First-principles data

At the VASP (mBJ) level, 4H-BP (thickness 20 µm, doping 6.83e15 cm⁻³) shows a breakdown voltage of 628 V, a peak field at breakdown of 1.26 MV/cm and a field at which electrons ionise 10⁴ times per cm of 1.34 MV/cm.
At the VASP (mBJ) level, a 0.7-µm-thick AlAs layer doped at 5 × 10¹⁵ cm⁻³ shows a breakdown voltage of 37.0 V and an electrons' ionisation threshold of 3.51 eV.